DFT results

compound & symmetry & case & method & remark & azimuthally averaged tensile surface stress [N/m] \\
\hline
(001) Sr2BN2I surface & P21/m & terminated by SrNI over B & DFT (r2SCAN) & - & 0.3 \\
(111) L21 Fe2VSi surface & - & terminated by a half-occupied layer of V over Fe & DFT (r2SCAN) & - & 1.1 \\
(101) PrPd2Si2 surface & I4/mmm & terminated by a half-occupied layer of Pr over Pd & DFT (r2SCAN) & - & 1.2 \\
(010) clinopyroxene MgGeO3 surface & C2/c & terminated by 2 O over Mg & DFT (r2SCAN) & - & 0.9 \\
MnRh & Pm-3m & (111) surface, ending in half a plane of Rh over Mn & DFT (r2SCAN) & - & 1.5 \\
(100) LaMgRh surface & Pnma & terminated by a half-occupied layer of Mg over a half-occupied layer of Mg and La & DFT (r2SCAN) & - & 1.5 \\
La3Ni2B2N3 & I4/mmm & (110) surface, ending in half a plane of Ni over La3B2N3 & DFT (r2SCAN) & - & 1.2 \\
(110) Cr3Si-type Mo3Pt surface & - & terminated by a half-occupied layer of Mo over Mo and Pt & DFT (r2SCAN) & - & 0.3 \\
(100) CsCl-type ErAu surface & - & terminated by a half-occupied layer of Au over Er & DFT (r2SCAN) & - & 0.4 \\
C12H8Br2FeN4 & Pnnm & (010) surface, ending in N over H & r2SCAN+rVV10 & - & 0.1 \\
(10-1) MgSc5N6 surface & C2/m & terminated by MgSc5N6 over MgSc5N6 & DFT (r2SCAN) & - & 3.4 \\
(001) Pt5SnP surface & P4/mmm & terminated by a half-occupied layer of P over 2 Pt & DFT (r2SCAN) & - & 2.0 \\
(110) Ba8PtAu2 surface & C2/m & terminated by Ba over Ba and Au & DFT (r2SCAN) & - & -0.3 \\
(111) Ca6NbO8 surface & Fm-3m & terminated by a half-occupied layer of Ca over O & DFT (r2SCAN) & - & -0.1 \\
(001) orthorhombic BaNb2O6 surface & C2221 & terminated by a half-occupied layer of O over O & DFT (r2SCAN) & - & -1.1 \\
(101) Ba3Lu2O6 surface & I4/mmm & terminated by LuO over O & DFT (r2SCAN) & - & 1.4 \\
(100) ZrAuIn surface & F-43m & terminated by a half-occupied layer of Au over ZrIn & DFT (r2SCAN) & - & 1.2 \\
Heusler YAu2In & Fm-3m & (110) surface, ending in YAu2In over YAu2In & DFT (r2SCAN) & - & 2.0 \\
(0001) NiPdO3 surface & R-3 & terminated by Ni over 3 O & r2SCAN+U & - & -0.7 \\
TaNiP & Pnma & (001) surface, ending in Ta over P & DFT (r2SCAN) & - & 3.1 \\
(21-30) Ni2In-type Cu2In surface & - & terminated by a half-occupied layer of Cu over CuIn & DFT (r2SCAN) & - & 1.9 \\
ScCrO4 & I41/amd & (100) surface, ending in O over ScCrO2 & DFT (r2SCAN) & - & 2.1 \\
(001) BaSc2Bi2S surface & P4/mmm & terminated by a half-occupied layer of Ba over Bi & r2SCAN+rVV10 & - & 0.0 \\
Heusler Pd2HfAl & Fm-3m & (100) surface, ending in half a plane of Pd over HfAl & DFT (r2SCAN) & - & 2.9 \\
(110) Ba2IrPtZn6 surface & Fm-3m & terminated by a half-occupied layer of Zn over Ba2IrPtZn2 & DFT (r2SCAN) & - & 0.4 \\
(001) ScTeSe surface & Cmcm & terminated by ScTeSe over ScTeSe & r2SCAN+rVV10 & - & 0.5 \\
(101) V4Zn5 surface & I4/mmm & terminated by a half-occupied layer of V2Zn over VZn2 & DFT (r2SCAN) & - & 1.4 \\
(01-1) Nd2(C2O4)3·6H2O surface & P-1 & terminated by a half-occupied layer of C2H4 over O & r2SCAN+rVV10 & 4f levels left out & 0.7 \\
BaSeF6 & R-3m & (10-10) surface, ending in F over 2 F and BaSe & DFT (r2SCAN) & - & -0.6 \\
(110) Fe2MnSi surface & Fm-3m & terminated by Fe2MnSi over Fe2MnSi & DFT (r2SCAN) & - & -0.3 \\
(121) Sc3Cu4Si4 surface & Immm & terminated by Cu over Si & DFT (r2SCAN) & - & 1.1 \\
(210) La2InGe2 surface & P4/mbm & terminated by a half-occupied layer of In over Ge & DFT (r2SCAN) & - & 0.8 \\